sinoite (N<sub>2</sub>OSi<sub>2</sub>), Sn atom occupying a Si lattice site, net spin 1 μB at charge -1 and 0 μB at charge -2
functional: DD-r²SCAN
remark: one charge is never the lowest (negative U); one vibration describes it poorly; such values missed their lab check
Huang Rhys factor (charge -1, from the geometry of charge -2): 68
effective phonon energy (charge -1, along the -1/-2 configuration coordinate): 31 meV
Huang Rhys factor (charge -2, from the geometry of charge -1): 38
effective phonon energy (charge -2, along the -1/-2 configuration coordinate): 48 meV
emission width at 0 K (hole capture at charge -2): 0.59 eV

O vacancy near the interface of amorphous HfO<sub>2</sub> on one-layer WS<sub>2</sub>, 4.2 Å into the amorphous HfO2 from interface 1, at a site bonded to 3 Hf
functional: r²SCAN+rVV10
remark: one site in one model; one charge is only metastable; the same calculation in HSE06 missed its lab check
transition level above valence band of monolayer WS2 (+1/0): 2.02 eV

a-InGaZnO<sub>4</sub> model prepared by cooling at 270 K/ps, O atom (neighbours Ga at 1.79 Å (which has 4 O), Zn at 1.93 Å (4 O), Zn at 1.99 Å (4 O); 2.6 Å from the defect) at interstitial H (charge -1; as H on metal; nearest metals Ga at 1.6 Å, Ga at 2.0 Å, In at 2.6 Å, Zn at 3.5 Å and Zn at 3.5 Å)
functional: LAK ΔSCF on r²SCAN geometries
remark: not checked against measurements; a learned potential made the glass; usually not the lowest form at this charge; without the cell's charged background, about 0.2 eV higher per unit of positive charge
core-level O 1s binding-energy shift (relative to its element's mean in the defect-free film): -0.63 eV

tetragonal (P42/nmc) Hf0.5Zr0.5O2 with S on 6.25% of the anion sites, stress-free, one quasi-random Hf16Zr16O60S4 cell
functional: r²SCAN+rVV10
remark: not checked against measurements; the tetragonal cell is distorted, and is tetragonal only on average
mean optical permittivity: 5.23